Simulation summary

With r2SCAN+rVV10, we obtain for In35.1Mg6.2O58.8 glass (remark: a learned potential made the glass) a material density of 6.418 g/cm^3, an E of 110 GPa, a mean cationic coordination number ⟨CN⟩ of 5.40, an average bond length of 2.138 Å and an energy of formation of -1.91 eV/atom.

With r2SCAN with HSE06's shift, we obtain for InGeTe glass (atomic ratio In:Ge:Te = 12:17:71) (remark: a learned potential made the glass; this method failed a lab check: Tauc gap, between like materials) a calculated Tauc band gap of 0.698 eV.

Calculations on In19.5Ge10.1W5.2O65.2 glass with r2SCAN meta-GGA (remark: a learned potential made the glass) yield a static dielectric constant ε_0 of 14.5.

With r2SCAN+rVV10, we obtain for Si29.6Zn5.6O64.8 glass (remark: a learned potential made the glass) a material density of 2.566 g/cm^3, an E of 68.5 GPa, a mean cationic coordination number ⟨CN⟩ of 3.95, an average bond length of 1.669 Å and an energy of formation of -2.79 eV/atom.

With r2SCAN+rVV10, we obtain for amorphous Ga20Ge16Se64 (remark: a learned potential made the glass) a material density of 4.426 g/cm^3, an E of 23.0 GPa, a mean coordination of 2.90, an average bond length of 2.407 Å and an energy of formation of -0.379 eV/atom.

With r2SCAN with HSE06's shift, we obtain for amorphous Si89Zr11 oxynitride with 77% N (remark: a learned potential made the glass) a calculated Tauc band gap of 3.67 eV and an optical constant n at 633 nm of 2.032.

Calculations on amorphous Al40Hf36Si24 oxynitride with 48% N with r2SCAN with HSE06's shift (remark: a learned potential made the glass) yield a calculated Tauc band gap of 3.75 eV and an optical constant n at 633 nm of 2.100.

With r2SCAN meta-GGA, we obtain for Sn21.7Zr8.5Ga3.7O66 glass (remark: a learned potential made the glass) a static dielectric constant ε_0 of 15.7.